Computed values

Within r2SCAN, Os2VGa [Fm-3m] is found to have a shear modulus of 144 GPa and a Young's modulus of 371 GPa.

Within r2SCAN, Sc2BiAs [P4/nmm] is found to have a shear modulus of 44 GPa and a Young's modulus of 109 GPa.

Within r2SCAN, cubic pyrochlore calcium pyroniobate is found to have a shear modulus of 101 GPa and a Young's modulus of 248 GPa.

Ir4Si3As2Te3 [Pc] was studied in r2SCAN+rVV10, where its shear modulus equals 104 GPa and its Young's modulus equals 255 GPa.

BeSr4Sb2Te2 [P42/mmc] was studied in r2SCAN+rVV10, where its shear modulus equals 24 GPa and its Young's modulus equals 59 GPa.

Within r2SCAN+U, Pb2MnO4 [P42/mbc] is found to have a shear modulus of 17 GPa and a Young's modulus of 47 GPa.

Within r2SCAN+U, Sc2MnO4 [Fd-3m] is found to have a shear modulus of 68 GPa and a Young's modulus of 179 GPa.

Within r2SCAN, Os6Sc8SrBaSb2 [P4mm] is found to have a shear modulus of 41 GPa and a Young's modulus of 103 GPa.

Mg2Li4SiTe2 [P-3m1] was studied in r2SCAN, where its shear modulus equals 28 GPa and its Young's modulus equals 67 GPa.

Within r2SCAN, Gd2S3 [Pnma] is found to have a shear modulus of 43 GPa and a Young's modulus of 110 GPa.

Cd4Cs5As2Te2I3 [P4/mmm] was studied in r2SCAN, where its shear modulus equals 11 GPa and its Young's modulus equals 26 GPa.

ZnCuAgSiS4 [I-4] was studied in r2SCAN+rVV10, where its shear modulus equals 27 GPa and its Young's modulus equals 73 GPa.

Within r2SCAN, AlCu2Ba [R-3m] is found to have a shear modulus of 22 GPa and a Young's modulus of 59 GPa.

NaMgH3 [Pnma] was studied in r2SCAN, where its shear modulus equals 31 GPa and its Young's modulus equals 74 GPa.

Zr32N43 [C2/m] was studied in r2SCAN, where its shear modulus equals 106 GPa and its Young's modulus equals 266 GPa.

Ti4ZnLiO8 [F-43m] was studied in r2SCAN, where its shear modulus equals 60 GPa and its Young's modulus equals 159 GPa.

LaBC7 [Cmcm] was studied in r2SCAN, where its shear modulus equals 90 GPa and its Young's modulus equals 228 GPa.

Within r2SCAN, cadmium metastannate [R3c] is found to have a shear modulus of 79 GPa and a Young's modulus of 207 GPa.

Ta2Ga5Al [I-4m2] was studied in r2SCAN+rVV10, where its shear modulus equals 67 GPa and its Young's modulus equals 174 GPa.

Ca3CsO [P4/nmm] was studied in r2SCAN, where its shear modulus equals 4 GPa and its Young's modulus equals 11 GPa.

Within PBEsol, Co4La3Si2B2Br [I-4m2] is found to have a shear modulus of 38 GPa and a Young's modulus of 102 GPa.

Zr2Si2SbTe [P4/nmm] was studied in r2SCAN, where its shear modulus equals 69 GPa and its Young's modulus equals 169 GPa.

Within r2SCAN, Pd6Ca2Si [R-3m] is found to have a shear modulus of 25 GPa and a Young's modulus of 71 GPa.

HgCaK2F6 [R3] was studied in r2SCAN, where its shear modulus equals 12 GPa and its Young's modulus equals 32 GPa.